Calculated properties

compound  symmetry  case  method  result
RuCoSi  P4/nmm  -1.5% biaxial strain in the (001) plane  PBEsol+DMFT  computed VBM–CBM gap 0.0 eV
wurtzite-stannite copper zinc silicon selenide  -  1.5 GPa  MACE-MPA-0 (machine-learned potential)  atomic volume 21 A^3/atom
Co7Ga  I4/mmm  -  DFT-PBEsol  lowest q = 0 optical phonon frequency ν_opt (minus sign if imaginary) 130.3 1/cm
tetragonal WMoPd₄  P4/mmm, No. 123  under +1.5% shear between [001] and [110]  r2SCAN+rVV10  electronic density of states near the Fermi level (within about 0.2 eV) 0.719 states/eV per atom
cubic K₂ZrTaO₆  Fm3̄m, No. 225  under biaxial strain of +2.25% in the (001) plane  TM  computed VBM–CBM gap 0.0 eV
cubic Ru₂NiAl  Fm3̄m, No. 225  under biaxial strain of +0.5% in the (001) plane  DFT-PBEsol  electronic density of states near the Fermi level (within about 0.2 eV) 1.138 states/eV per atom; average band velocity magnitude at EF 2.757 10⁵ m/s; E(ε) − E(0) 0.400 meV per atom; average in-plane stress (tensile positive) 1.110 GPa
L12 VRh₃  -  under biaxial strain of -1.6% in the (001) plane  MS-PBEl  average band velocity magnitude at EF 5.185 10⁵ m/s; E(ε) − E(0) 13.00 meV per atom; average in-plane stress (tensile positive) -8.306 GPa
monoclinic Ge₂SnSSe₅  Cm, No. 8  -  SCAN+rVV10  atomic volume 24 A^3/atom
monoclinic In₃Ga₄AlAs₈  Pm, No. 6  -  DFT (LDA)  ΔEf -0.3 eV/atom
monoclinic InGaAlTe₃  Cm, No. 8  under biaxial strain of +1.6% in the (001) plane  HSE06+D3  computed min. direct gap 1.862 eV; E(ε) − E(0) 2.221 meV per atom; average in-plane stress (tensile positive) 0.713 GPa
cubic Ti₃AlN  Pm3̄m, No. 221  -  BLYP  ΔEf -0.9 eV/atom
Cu2HPSe4  P1  -  DFT-PBEsol  atomic volume 19 A^3/atom
tetragonal TiNbGa₂As₂  P4mm, No. 99  -  DFT-PBEsol  electronic density of states near the Fermi level (within about 0.2 eV) 0.485 states/eV per atom; shear modulus (VRH average) 66.00 GPa; Young's modulus (Voigt–Reuss–Hill average) 169.4 GPa; C11 214.7 GPa; C12 113.2 GPa; C13 74.04 GPa
tetragonal La₂CuIrAs₂O₂  P4̄m2, No. 115  under biaxial strain of -4.5% in the (001) plane  DFT-PBEsol  computed VBM–CBM gap 0.0 eV
rhombohedral C₄Cl₃CoO₄Sn  R3, No. 146  -  PBEsol+DMFT  largest screened d-shell local moment in the paramagnetic phase 0.011 Bohr magnetons; max. d-shell μ_inst 1.278 Bohr magnetons
cubic Cs₂KGaF₆  Fm3̄m, No. 225  ε_[001] = +3%, uniaxial  r2SCANh  computed min. direct gap 8.087 eV